Simulation summary

[DD-r²SCANH] CTe14 in R-3m: calculated bandgap energy = 1.5 eV
[TASK] Ag4TeS5 in I4/m: calculated bandgap energy = 0.0 eV